DFT results

a freestanding ZrO2 membrane with (100) faces and 6 cation layers, derived from the cubic Fm-3m polymorph (26 Å² surface cell, 1 H2O added to each of the top and bottom faces) was studied in PBEsol on r2SCAN+rVV10 geometries (remark: not checked against measurements; the film left that phase as it relaxed, and what it became depends on the search), where its slab energy in excess of the bulk crystal and free H2O at 0 K, divided by the total area of both surfaces equals 0.043 J/m² and its total energy referenced to the bulk monoclinic (P21/c) crystal and isolated H2O molecules at T = 0 K equals 155.0 meV per cation.